[DFT (PBEsol)] AlGa4InN6 in No. 156: cell volume per atom = 11.9 Å3/atom
[optB88-vdW] Nb4P2O in No. 187: calculated energy gap = 0.00 eV
[DFT (PBE)] L10 GaTi, under uniaxial strain of +2.4% in the [001] direction, other dimensions fixed: mean nearest-neighbour (NN) spacing = 2.815 Å, shortest Ti–neighbor distance in the first coordination shell = 2.815 Å, distance from Ti to its farthest first-shell neighbor = 2.846 Å
[HSE06+D3(BJ)-ATM] fluorite-type SrCl2, +2% biaxial strain parallel to (001): calculated minimum vertical band gap = 6.683 eV [experiment: unstrained SrCl2 (Fm-3m): band gap 7.5 eV]
[MEAM (force field)] Fe2Mn in No. 164, +0.75% biaxial strain parallel to (10-10): strain-induced change in total energy = 1.266 meV/atom, average in-plane normal stress (+ tensile, − compressive) = 2.254 GPa
[DFT (PBE)] SnGe3Se2Te2 in No. 12 (remark: doubtful: it includes the strain energy of another functional's geometry): enthalpy of formation = -0.17 eV/atom
[DFT (PBEsol)] Mg4GeSiO8 in No. 156, +0.8% uniaxial deformation along [0001]: conduction-band effective mass = 0.41 m0
[MACE-MPA-0 (machine-learned potential)] Al2Ru in No. 123: compression modulus = 127 GPa
[GW (G₀W₀@PBE)] In2AlN3 in Immm: calculated minimum vertical band gap = 1.886 eV
[PET-OMat-S (machine-learned potential)] Al2InBN4 in No. 156: cell volume per atom = 10.7 Å3/atom
[DFT (PBEsol)] CGe4Si7 in Cm (remark: without LO-TO splitting): highest optical phonon frequency at Γ = 622 cm-1
[DFT (PBE)] WV8Ta3 in No. 160: cell volume per atom = 14.9 Å3/atom